Simulation summary

| crystal | case | method | μ_⊥(TS) − μ_⊥(initial surface) per cell, positive toward the vacuum [e Å] | TS Hirshfeld charge (reacting Cl atom) [e] | TS Hirshfeld charge (reacting H atom) [e] | shift in the cell's outward dipole moment in the adsorbed-product state, referenced to the surface before the step [e Å] |
|---|---|---|---|---|---|---|
| dimerized Si(100)-(2×1) with one terminal Si-F bond per dimer atom | etch step (*Si)2(*SiF)SiF + HCl(g) → (*Si)2SiClF + *SiHF (HCl breaking the Si-Si dimer bond), periodic slab with a lateral area of 1.18 nm² | r²SCAN+rVV10 | -0.18 | -0.14 | -0.04 | 0.18 |